formula & symmetry & system & functional & highest spin magnetic moment among all atomic sites [μB] & expt. \\
\hline
In4Cs8SeCl19 & I4/mmm & - & DFT (PBEsol) & 0.567 & - \\
VRbBr3 & P63/mmc & - & hybrid DFT (HSE06) & 2.673 & ordered moment 1.53 μB (for V, neutron diffraction) \\
ordered CrGaSe1.5S1.5 & Cm & - & PBE0-1/3 & 3.135 & - \\
RuTlCs2F6 & Fm-3m & (110) slab, film 6.5 angstroms in thickness & DFT (r2SCAN) & 0.698 & - \\